Crystal  Space group  System  Theory  Remark  Result  lab value
Rb2MnI4  I4/mmm  -  PBEsol  -  highest spin moment of any atom 4.349 μ_B  -
CuMgF4  P2_1/c  -  HISS  -  highest spin moment of any atom 0.865 μ_B  -
AlRuSr2O6  Fm-3m  +1.5% biaxial strain in the (001) plane  r²SCAN+SOC  not the ground state  highest spin moment of any atom 1.965 μ_B; maximum absolute site-resolved orbital moment m_orb 0.026 μ_B  -
LiFeF6  R-3  +5.4% shear strain between [0001] and [11-20]  LDA  -  highest spin moment of any atom 2.274 μ_B  -
CaMnF6  R-3  -  HISS  -  highest spin moment of any atom 2.652 μ_B  -
stannite SnMnCu2Se4  -  -  HSE06  -  highest spin moment of any atom 4.547 μ_B  -
VCl2  C2/m  -  LDA  -  highest spin moment of any atom 2.353 μ_B  -
ZnVBaF6  P312  -  r²SCAN+D3(BJ)  -  highest spin moment of any atom 2.426 μ_B  -
OsHBr6  C2/m  -  LDA  -  highest spin moment of any atom 1.325 μ_B  -
V2Hf2CN3  P4/mmm  -  r²SCAN  doubtful  highest spin moment of any atom 1.442 μ_B  -
DyMn2O6  P-31m  -  PBEsol  -  highest spin moment of any atom 4.986 μ_B  -
corundum-type V2O3  R-3c  -3.6% biaxial strain in the (10-10) plane  HSE06  -  highest spin moment of any atom 1.633 μ_B; energy difference ΔE with respect to the unstrained lattice 27.80 meV atom⁻¹; average in-plane stress (σ_xx + σ_yy)/2 (tensile > 0) -12.40 GPa  unstrained V2O3 (R-3c): ordered moment = 1.2 μB (for V)
FeCa2O2F2  I4/mmm  -  LDA+U  -  highest spin moment of any atom 3.583 μ_B  -
MnPbBr2I2  C2/m  on the lattice of PbCdBr2I2  r²SCAN+D3(BJ)  -  highest spin moment of any atom 4.611 μ_B  -
MnCoO3  R3  on the lattice of CoNbO3  r²SCAN  -  highest spin moment of any atom 2.907 μ_B  -
Cr4MnCdSe8  F-43m  -  mBEEF  -  highest spin moment of any atom 4.398 μ_B  -
CuAuF4  C2/m  -  HSE03  -  highest spin moment of any atom 0.794 μ_B  -
UCu3O4  I4/mmm  -  TASK  -  highest spin moment of any atom 1.409 μ_B  -
VHfI6  C2/m  -  rVV10  -  highest spin moment of any atom 2.494 μ_B  -
ordered In0.5Ga0.5VAs2  Amm2  -  HSE06  -  highest spin moment of any atom 1.995 μ_B  -
NiGaLa2O6  R-3  -  HSE06  -  highest spin moment of any atom 1.221 μ_B  -
SnCu4Co  F-43m  -  LDA  not the ground state; doubtful  highest spin moment of any atom 1.154 μ_B  -
VF2Cl2  P2/c  at 4.5 GPa  MS1  -  highest spin moment of any atom 1.045 μ_B  -
Rb2VF4  I4/mmm  -  r²SCAN+D3(BJ)  -  highest spin moment of any atom 2.404 μ_B  -